silver(I) iodide-IV by r2SCAN shifted to the HSE06 gap with spin–orbit coupling → ordinary refractive index at 589 nm 2.44, refractive index for 589 nm light polarised parallel to the c-axis 2.50; vs experiment: AgI (phase not stated): refractive index 2.21 (in the basal plane), refractive index 2.22 (along c)
LaRhPtAs2 (P4/nmm, No. 129) by r2SCAN → shear modulus μ 51.1 GPa, modulus of elasticity 136 GPa, Poisson ratio 0.34, crystallographic density D_x 10.1 g/cm³, bulk modulus B 138 GPa, A_U 0.18
WTeSe (P-6m2, No. 187) by r2SCAN+rVV10 → 5d-projected electron count per W site in the occupied bands 5.1, barycentre of the filled part of the W 5d band referenced to the valence band edge E_v -2.92 eV, 5s-projected electron count per Te site in the occupied bands 1.8, barycentre of the filled part of the Te 5s band referenced to the valence band edge E_v -11.38 eV, 5p-projected electron count per Te site in the occupied bands 4.1, barycentre of the filled part of the Te 5p band referenced to the valence band edge E_v -3.31 eV
AuInSe2 (P42/m) by r2SCAN+rVV10 → calculated smallest direct gap 2.76 eV, calculated E_gap with SO coupling 2.28 eV
Fe2Ti3Sn(PO4)6 (P1, No. 1) by r2SCAN+U → saturation magnetization 0.16 T
WPt9Ga2 (P4/mmm) by r2SCAN → mean Bader basin volume V_Bader of W 12.3 Å3, mean Bader basin volume V_Bader of Pt 16.4 Å3, mean Bader basin volume V_Bader of Ga 10.7 Å3
AgCoF4 (P-1, No. 2) by r2SCAN+U → electric field gradient V_zz at Ag -6.26 ×10²¹ V/m², EFG asymmetry parameter η at the Ag site 0.65, electric field gradient V_zz at Co 9.90 ×10²¹ V/m², EFG asymmetry parameter η at the Co site 0.49, Co NQCC (absolute value) 101 MHz, position of the highest-frequency peak in the cobalt NQR spectrum 21.0 MHz
Bi2MnF12 (P1, No. 1) by r2SCAN+U → energy above the ground-state hull 28 meV/atom, crystallographic density D_x 5.79 g/cm³, ΔH_f (incl. SOC) -2.193 eV/atom
Ta3Nb6Pt (P21/m) by r2SCAN → NN Nb–Pt separation 2.71 Å, smallest niobium–niobium separation d_min 2.75 Å, NN Ta–Nb separation 2.77 Å
Sc3Co7Zn2 (R-3m, No. 166) by r2SCAN → mean net atomic charge of Sc from Bader analysis 1.54 e, mean net atomic charge of Co from Bader analysis -0.58 e, mean net atomic charge of Zn from Bader analysis -0.28 e
Sc2PdGe2 (P4/mbm) by r2SCAN → real permittivity ε′ at 633 nm 6.5, ε″(633 nm) 17
MgAg3Au (Cmcm, No. 63) by r2SCAN → interband imaginary permittivity ε″ at 0.5 eV 136, interband imaginary permittivity ε″ at 0.75 eV 58, interband imaginary permittivity ε″ at 1 eV 26, interband imaginary permittivity ε″ at 1.25 eV 13, interband imaginary permittivity ε″ at 1.5 eV 7.4, interband imaginary permittivity ε″ at 2 eV 3.1